Simulation summary

β-Si3N4(0001) with 6.0 NH2 and 6.0 NH per nm², reaction N-H* + N-Al(NH2)2* → (N)2Al(NH2)* + NH3 (condensation; following N-H* + AlMe3 → N-AlMe2* + CH4 and then N-AlMe2* + NH3 → N-AlMe(NH2)* + CH4 and then N-AlMe(NH2)* + NH3 → N-Al(NH2)2* + CH4; the grafted Al is bonded to one N and two NH2 of the surface), 1.50 nm² cell by r2SCAN+rVV10 → H-N distance at the transition state (a bond that the reaction forms) 1.25 Å, N-H distance at the transition state (a bond that the reaction breaks) 1.38 Å, Al-N distance at the transition state (a bond that the reaction breaks) 1.88 Å, lower bound on the transition state's imaginary frequency 882 cm-1